Computed values

HSE gives triclinic MnZnMo2O8 in P-1, triclinic (2 + 2 superlattice) a theoretical band gap of 1.95 eV. HSE gives monoclinic Ti2AgAu in P2/m, monoclinic (2 + 2 superlattice) a theoretical band gap of 0.00 eV. AM05 gives tetragonal MgAgAs in P4/nmm, tetragonal a theoretical band gap of 0.00 eV. HISS gives cubic BaScN3 in Pm-3m, cubic a theoretical band gap of 0.00 eV. HSE12s predicts that a sheet of CaTlSCl (two layers, parallel, Tl over S) has a theoretical band gap of 1.36 eV. LDA gives a nanosheet of Co2AsTe2 (two layers, turned 180°, Te over Co) a theoretical band gap of 0.00 eV. HSE gives hexagonal LaCmBr6 in P-6, hexagonal a theoretical band gap of 4.41 eV. r²SCAN gives rhombohedral InBiTe2 in R-3m, rhombohedral a theoretical band gap of 0.00 eV.